SCAN gives tetragonal Zr$_2$CuAuIn$_2$ (P$\bar{4}$m2, #115) (remark: doubtful: it includes the strain energy of another functional's geometry) an energy relative to the composition-weighted average of ZrAuIn and ZrCuIn in their F$\bar{4}$3m forms of 13.47 meV/atom.